First-principles data

crystal  space group  system  theory  result
Cu₆Zn₃Sn₃Se₄S₈  Cm  Ni interstitial defect  the study of a defect (r²SCAN, against HSE06's band edges)  E_f(defect) at E_F = (E_V + E_C)/2 for the most favorable chemical potentials 1.59 eV; midgap interstitial formation energy E_form relative to the elemental phase 1.40 eV
CsAu₂Bi₂(112) slab  C2/m  -  r²SCAN+rVV10  surface energy σ 0.47 J m-2